At the WC level, a carbon atom occupying a nitrogen lattice site (CN) (next to 6 Mo) in trigonal ordered W0.25Mo0.75N (space group No. 164) (1/16 substitution) (remark: doubtful: it includes the strain energy of another functional's geometry) shows a substitutional energy of 0.9 eV.

According to MACE-MPA-0 (machine-learned potential), a neutral P-on-Ga antisite (next to 4 As) in Ga3AlP2As2 (space group P3m1) (32-atom cell, from the pure elements) has an E_form of 1.6 eV.

At the r2SCAN level, the (001) surface of PdAuSn6Bi2 (space group P2) (17.6 Å film) (remark: doubtful: it includes the strain energy of another functional's geometry) shows a surface energy σ of 0.4 J/m^2.

At the PBEsol level, orthorhombic PtSi (space group No. 62) shows a length of lattice vector a of 5.585 Å, a lattice parameter b of 3.608 Å, a unit-cell parameter c of 5.913 Å, a crystal density of 12.44 g cm⁻³, an average nearest-neighbor distance of 2.422 Å and a minimum atomic pair distance r_min of 2.422 Å. As measured, it has a = 5.93 Å (oP8, on the paper's own axes) and a density of 12.394 g/cm³ (MnP type, X-ray density).

According to vdW-DF, the (11-20) surface of Sc2CuGeN4 (space group P-6m2) (8.5 Å film) has a density of states N(E) averaged over approximately EF ± 0.2 eV of 0.125 states/eV per atom.

According to PBE+rVV10L, the TiSi2-type TiGe2 (100) surface (6.2 Å thick) (remark: doubtful: it includes the strain energy of another functional's geometry) has a surface energy σ of 1.8 J/m^2.

At the RPBE level, monoclinic BaNCSCl (space group No. 11) shows a computed Eg^dir of 4.273 eV.

According to LDA, a two-dimensional crystal of monoclinic TiSnS4 (space group No. 10) (1-layer) has a cleaving energy of 0.3 J/m^2.